Computed values

According to r²SCAN+U, Ag1 Cu2 F8 Si1 (space group P-1, #2) has a volume per atom of 12.4 Å³/atom.
According to r²SCAN+rVV10, CsAgHBr3 (space group C2/m) has a volume per atom of 31.2 Å³/atom.
In experiments on In4 O12 Sn3 (R-3), the optical gap is 3.5 eV (rough estimate from transmission spectrum, degenerate n-type sputtered film, optical transmission). In experiments on In4 O12 Sn3 (phase not stated), the optical gap is 3.5 eV (film, 1e+21 carriers per cm³, 298 K, rough value, sputtered at room temperature, degenerate n-type, optical transmission). At the GW (G₀W₀@r²SCAN) level, In4 O12 Sn3 (space group P-1, #2) shows a calculated minimum vertical gap between the valence and conduction bands of 3.09 eV, a quasi-particle pole strength at the valence band top of 0.76, a QP weight at the CBM of 0.83, a calculated energy gap including spin-orbit interaction of 3.06 eV and a calculated minimum direct band gap with spin-orbit coupling of 3.10 eV.
According to r²SCAN+SOC, Se2 Y1 (space group P2_1/c, #14) has a SOC-induced valence-band spin splitting of 0.00 meV, a valence-band linear Rashba/Dresselhaus spin-splitting coefficient of 0.00 eV Å, a spin-splitting energy ΔE (CB) of 0.00 meV and a conduction-band spin-splitting constant α of 0.00 eV Å.
At the r²SCAN level, Mg2Ni2RhZn5 (space group P4/mbm) shows a CIELAB lightness L* of 77, a CIELAB a* of -2, a colour coordinate b* of 7 and a chroma C* of 7.
According to r²SCAN, S1 Ta6 (space group P-1, #2) has a reflectivity at 450 nm of 54 %, a reflectivity at 550 nm of 56 %, a reflectivity at 633 nm of 57 % and a reflectivity at 650 nm of 57 %.
At the r²SCAN level, Pt14 Rh1 V1 (space group P4/mmm, #123) shows a free-carrier plasma frequency of 5.39 eV, an RMS Fermi velocity of 3.54 ×10⁵ m/s, a bulk resistivity × electron mean free path of 6.74 ×10⁻¹⁶ Ω m², a minimum plasma frequency of 4.73 eV, a ħω_p (max) of 5.69 eV and a ρλ product along the best axis of 6.16 ×10⁻¹⁶ Ω m².
At the r²SCAN level, Au8 Cu3 (space group C2/m, #12) shows a mean interband ε″ (800–2500 nm) of 15.
At the r²SCAN level, C1 Mn2 N2 O2 (space group C2/m, #12) shows a NN C–N separation of 1.22 angstrom and a NN Mn–O separation of 1.83 angstrom.
At the r²SCAN level, Ba2Mg6In3 (space group P-62m) shows a N(E_F) of 0.63 per eV per atom.
At the r²SCAN+rVV10 level, Rb7O2I3 (space group Cmmm) shows an average Rb Bader charge of 0.78 e, an average O Bader charge of -1.51 e and an average I Bader charge of -0.82 e.
At the r²SCAN level, Al3 C2 O5 Sc3 (space group P6_3/mmc, #194) shows an average Bader volume of Sc of 8.6 Å3, an average Bader volume of Al of 3.9 Å3, an average Bader volume of C of 19.3 Å3 and an average Bader volume of O of 13.7 Å3.